Computed values

Calculations on TlIn5S6 in P21/m with HSE06 hybrid DFT yield a theoretical least direct gap of 1.83 eV and a theoretical band gap with spin-orbit coupling of 1.70 eV. Calculations on Hf6CN5 in C2/m with r2SCAN meta-GGA yield a bulk modulus of 273 GPa. With r2SCAN+rVV10, we obtain for Cr3C2(100)/CrB(010) a work of separation of 5.87 J/m², a shortest distance across of 2.02 Å and a contact potential of 0.141 eV. With r2SCAN+rVV10 with HSE06 band edges, we obtain for Fm-3m Ag(100) on P42/mnm MgF2(100) (remark: this method failed a lab check: a barrier's change between two metals on one substrate) an electron barrier of 2.36 eV and a hole barrier of 7.27 eV.